DFT results

r2SCAN+rVV10 run on tetragonal Ag2 I6 Re1 (I4/mmm) finished: largest atomic moment = 2.03 μB, magnetisation = 0.00 T, lead of parallel spins over the best other order = -20 meV per magnetic atom